With DD-r2SCAN, we obtain for Al on Si's site next to interstitial Fe in diamond cubic Si in Fd-3m (in its lowest form at each charge) a (+/0) thermodynamic transition level above the valence band edge of 0.13 eV, a linear pressure coefficient of ε(+1/0) − E_VBM of -11 meV/GPa and a pressure derivative of the (+1/0) level depth below the conduction-band minimum of -6 meV/GPa.

Calculations on the etch step HF(g) → F (on 1 Si) + H (on 1 N), with the surface's N-Si parted (HF splitting its H-F bond, starting over Si and N) on clean β-Si₃N₄(101̄0) surface (1.32 nm² surface cell) with r2SCAN+rVV10 yield a computed energy gap Eg of the thin slab with its surface states prior to the reaction of 1.86 eV and a computed thin-slab bandgap (transition state, surface states included) of 1.88 eV.